Crystal & Symmetry & Theory & Mass density [g/cc] & Energy above the lowest-energy combination of other phases [meV per atom] & E_coh per atom [eV atom⁻¹] & DOS(E_F) [per eV per atom] \\
\hline
CuAg3Zn2 & C2/m & DFT (r2SCAN) & 9.42 & 65 & 2.57 & 0.26 \\